DFT results

crystal & space group & theory & cell volume per atom [A^3/atom] \\
\hline
Sc$_2$Mn$_3$Ru & P6$_3$/mmc & r²SCAN & 16 \\